amorphous InGaZnO4 of low density (4.75 g/cm³), In atom (bonded to 5 O at 2.13 to 2.16 Å), defect-free, quenched sample 5 / r2SCAN with semicore states (remark: such values missed their lab check, which had only other elements; a learned potential made the glass) / quadrupole coupling C_Q of ¹¹⁵In: 235 MHz